Compound  Space group  Case  experiment  Method  Result
HfNH  F-43m  (110)-oriented surface, d_slab = 10.4 Å  -  DFT-LDA  calculated smallest direct gap 1.731 eV
gallium arsenide  P42/mnm  (100)-oriented surface, d_slab = 17.3 Å  GaAs (F-43m): electron affinity 4 eV (single crystal, (100) face, photoemission yield spectroscopy)  HSE06 hybrid DFT  electron affinity (EA) 3.82 eV